Calculations on Al<sub>2</sub>MgGe<sub>2</sub> in #164 with DFT-r2SCAN yield a L* (CIELAB colour) of 77, an a* coordinate in CIELAB color space of -2, a CIELAB b* of -7 and a CIE 1976 a,b chroma of 7.
With DFT-r2SCAN, we obtain for Al<sub>3</sub>La<sub>5</sub>Ca in #193 a L* (CIELAB colour) of 82, an a* coordinate in CIELAB color space of 1, a CIELAB b* of 0.00 and a CIE 1976 a,b chroma of 1.
Calculations on Cu<sub>2</sub>YSb<sub>2</sub>O<sub>4</sub>S<sub>2</sub> in #139 with r2SCAN+rVV10 yield a L* (CIELAB colour) of 58, an a* coordinate in CIELAB color space of -3, a CIELAB b* of 5 and a CIE 1976 a,b chroma of 6.
Calculations on Ti<sub>6</sub>GeSb<sub>2</sub> in #189 with DFT-r2SCAN yield a L* (CIELAB colour) of 74, an a* coordinate in CIELAB color space of 6, a CIELAB b* of 3 and a CIE 1976 a,b chroma of 7.